Simulation summary

Calculations on (N2)_i in a-InGaO (In:Ga = 1:1) (vs. gas-phase N2, Fermi level set to the CB edge, site by a void, relaxed structure for q = 0: N2 molecule, zero metal coordination on each N) with HSE06 (remark: a learned potential made the glass; not checked against measurements; without dispersion; one site in one model) yield a defect formation energy, q = 0 of 2.14 eV.
Calculations on the reaction SbH3(g) → SbH2* + H* (dissociative adsorption; SbH2 goes to the Si atom and H to the Ge atom) at the two atoms of one dimer (bare Si and bare Ge) on bare Si(001)-2×1 surface (periodic surface cell, 2.36 nm²) with r2SCAN+rVV10 yield a ZPE(TS) − ZPE(adsorbed state) of -0.07 eV, a zero-point energy correction to the transition-state energy relative to the separated reactants of -0.01 eV, a zero-point correction to E_ads before reaction of 0.06 eV and a ΔZPE of reaction (separated reactants → product) of 0.07 eV.